## orthorhombic Ca2SiO4(010)/rhombohedral Ga2O3(01-12) interface
r2SCAN+rVV10 results
ideal work of separation (W_sep): 1.50 J/m²
closest atomic contact across the interface: 1.95 angstrom
interface dipole: -1.80 eV

## half-Heusler YNiSb(110) contacted by tetragonal Ta5Si3(110)
r2SCAN+rVV10 with HSE06 band edges results
remark: this method failed a lab check: a barrier's change between two metals on one substrate
n-type Schottky barrier height: 0.24 eV
p-type Schottky barrier height: 0.16 eV